First-principles data

formula; symmetry; case; measured; theory; remark; result
TbCu3Te3; Pnnm; -; -; HSE06; 4f levels left out; calculated least direct gap 0.91 eV
(101) AsP₃Sn₂Zn₂ surface; C2, no. 5; -; -; r2SCAN; -; surface energy 0.83 J/m²
V2Rh5Si; P4/mmm; -; -; r2SCAN; -; bulk modulus 262 GPa
HNdNiSn; Pnma, no. 62; -; -; r2SCAN+rVV10; 4f levels left out; calculated band gap 0.00 eV
CuBSeS; Cc; -; -; the study of doping limits (r2SCAN, against HSE06's band edges); -; "n-type doping limit below the conduction-band bottom 1.71 eV; p-type doping limit above the valence-band top -0.89 eV; lower doping limit -0.89 eV"
Mg8Ga16Si7CAs32; I-42m; -; -; r2SCANh; -; formation energy -0.39 eV per atom
(010) Ag₃AuCd surface; P2₁/m, no. 11; -; -; the study of adsorption in HSE06 (starting from r2SCAN's structures); -; "adsorption energy of H by HSE06 0.15 eV; adsorption energy of Cl by HSE06 -0.66 eV; adsorption energy of H less that of Cl by HSE06 0.81 eV"
Er₂I₂Sn; R3̄m, no. 166; -; -; HSE06+D3; 4f levels left out; "calculated least direct gap 0.84 eV; calculated band gap with spin-orbit coupling 0.07 eV"
(321) Al₁₂Si surface; Im3̄, no. 204; -; -; r2SCAN; -; work function 4.15 eV
hollandite-type manganese(IV) oxide; -; -; density = 4230 kg/m³ (cryptomelane, α); r2SCAN+U+rVV10; -; "density 4.31 g/cm³; energy above competing phases 31 meV/atom"
(211) C15 HfNi₂ surface; Fd3̄m, no. 227; spin-restricted; -; r2SCAN; -; work function 4.24 eV
β-cuprous thiocyanate; P6₃mc, no. 186; -; -; r2SCAN; -; "density-of-states mass of the electrons 2.24 mₑ; density-of-states mass of the holes 1.72 mₑ; electrons' least distance to the next band, among the states near their edge 0.60 eV; electron mass in the lightest direction 0.37 mₑ; electron mass in the heaviest direction 2.63 mₑ; distance from the electrons' edge to the other spin's 0.00 eV"